Simulation summary

ZnS (zinc sulphide), As_i diffusion, zinc-blende, +1 charge state by RPA+ on r2SCAN's orbitals (remark: this method missed its lab check) -> Em (3D) 0.86 eV
SnO2, F migration by the interstitial mechanism, rutile, charge -1 by RPA+ on HSE06's orbitals (remark: this method missed its lab check) -> energy barrier to migration along [0 0 1] 0.08 eV